perovskite calcium hafnate by HSE06 => HSE06 conduction-band complexity factor 0.9, me* (HSE06, lightest direction) 0.71 m0, largest principal electron effective mass (HSE06) 1.20 m0, minimum same-k energy spacing from the lowest conduction band to the next near the conduction band minimum in HSE06 0.09 eV, assured Nv*K* for electrons (HSE06) 0.9, assured electron density-of-states effective mass (HSE06) 0.87 m0
Ba2Lu2O5 (space group Pbam), (010) surface by r2SCAN => ionization potential (IP) 3.91 eV
Ti16Ni8P12O (space group Amm2), no spin by r2SCAN => ΔEf -1.15 eV/atom
Ca₂Ir (space group I4/mcm), (211) slab by r2SCAN => γ_surf 0.78 J m⁻²